DFT results

compound & space group & case & method & remark & result \\
\hline
Sn2ZrPbO6 & P4mm & under 7.5 GPa pressure & HSE06 & - & calculated band-gap energy 2.74 eV \\
Cu2MgSnS3Se & Cc & - & HSE06 & doubtful & calculated band-gap energy 0.35 eV \\
Mg2AlSi2 & Immm & uniaxial [010] strain of +1.6% & r2SCAN+D3(BJ) & - & V/N 17.7 Å³ per atom \\
Sn2C3 & Imm2 & - & optB88-vdW & - & density of states N(E) averaged over approximately E_F ± 0.2 eV 0.223 states/eV per atom \\